Computed values

- LaBiO in P4/nmm, tetragonal, compare: mixture: LDA against the same mixture relaxed again energy above the competing phase assemblage in the local-density approximation 25 meV atom⁻¹